{"formula": "4H-SiC", "sg": "P63mc", "case": "interstitial Ni, 4H polytype, charge +1, spin 1/2, about Cs symmetry, nucleus: C with 4 Si at 1.85 to 2.00 Å and 1 Ni at 1.95 Å, 1.95 Å from the atom with the most spin, mean of 2 alike", "xc": "r2SCAN on HSE06 geometries", "net spin on the atom (in its Voronoi cell) [electrons]": 0.055}